Si<sub>19</sub>Te<sub>8</sub> [No. 161] by DFT-r2SCAN → energy offset between the first and second valence bands 0.00 eV
In<sub>2</sub>O<sub>5</sub>Ti [No. 63] by DFT-r2SCAN → energy offset between the first and second valence bands 0.01 eV
AcCs<sub>5</sub>O<sub>4</sub> [No. 12] by r2SCAN+rVV10 → energy offset between the first and second valence bands 0.04 eV
C<sub>16</sub>H<sub>48</sub>Si<sub>8</sub> [No. 2] by r2SCAN+rVV10 → energy offset between the first and second valence bands 0.42 eV
ordered Ba<sub>0.5</sub>Ca<sub>0.5</sub>Te [No. 141] by r2SCAN+rVV10 → energy offset between the first and second valence bands 0.00 eV
Bi<sub>2</sub>Pb<sub>3</sub>Se<sub>6</sub> [No. 166] by r2SCAN+rVV10 → energy offset between the first and second valence bands 0.14 eV
chalcopyrite N<sub>2</sub>NaP by DFT-r2SCAN → energy offset between the first and second valence bands 0.00 eV
Br<sub>8</sub>Cs<sub>2</sub>Sr<sub>3</sub> [No. 12] by r2SCAN+rVV10 → energy offset between the first and second valence bands 0.00 eV
Sr2PbUS6 [R3] by r2SCAN+rVV10 → energy offset between the first and second valence bands 0.82 eV
LiRh<sub>4</sub>Sb<sub>4</sub>Ta<sub>3</sub> [No. 121] by DFT-r2SCAN → energy offset between the first and second valence bands 0.04 eV
BiCu<sub>2</sub>GaSe<sub>4</sub> [No. 121] by r2SCAN+rVV10 → energy offset between the first and second valence bands 0.47 eV
AtCu [No. 87] by r2SCAN+rVV10 → energy offset between the first and second valence bands 0.06 eV